Computed values

RPBE-D3(0) on r2SCAN+rVV10 geometries predicts that one HCl molecule on free-standing monolayer h-BN with a 13-atom hole (the three rings about one B) whose 9 rim atoms each carry one H (remark: r2SCAN+rVV10 missed its lab check on the few such cases measured; partly strain, at r2SCAN+rVV10's lattice constant; only a gas that has settled in a well meets a barrier) has an ETS − E_sheet − E_gas for permeation of -0.24 eV.